Computed values

4H-SiC (P63mc), interstitial C, 4H polytype, charge +1, spin 1/2, about C1 symmetry, nucleus: Si with 4 C at 1.82 to 1.87 Å, 1.82 Å from the atom with the most spin / HSE (remark: the isotropic part lacks core polarization) / isotropic ²⁹Si hyperfine coupling a -26.0 MHz / axial ²⁹Si hyperfine coupling b (A∥ = a + 2b) -3.68 MHz
(01-12)-oriented InF3 surface, reaction In* + F* + HI(g) → InI* + HF(g) at a top In atom (originally bonded to 6 F), 1.17 nm² cell / RPBE//r2SCAN+rVV10 (remark: not checked against measurements) / reaction energy of the ligand's uptake -0.44 eV
rutile TiO2, (100) film strained 25% of the way to the lattice of RhO2, space group Pnnm, the ideal rutile cell's axes / r2SCAN+rVV10 (remark: this method missed its lab check; functionals disagree on whether it's polar; r2SCAN+rVV10 missed a lab check of how strain shifts anatase's soft mode; undoped rutile TiO2 comes out much too soft) / soft-mode frequency along a 96 cm-1 / soft-mode frequency along b 99 cm-1 / soft-mode frequency along c 69 cm-1 / soft-mode share of the ionic permittivity along a 0.99 / soft-mode share of the ionic permittivity along b 0.99 / soft-mode share of the ionic permittivity along c 1
pristine TiN(100), full inhibitor layer of 1,3-dimethylimidazol-2-ylidene (bound by IMe → C5H7N2* + ½ H2), 1.78 nm² cell, 3.4 molecules per nm² / r2SCAN+rVV10 / mean length of the C-Ti bonds to the surface 2.24 Å / mean Bader charge of a molecule's largest adsorbed fragment -0.57 e / change in the cell's dipole moment from the uninhibited surface (positive if its positive end points outward) 1.18 e Å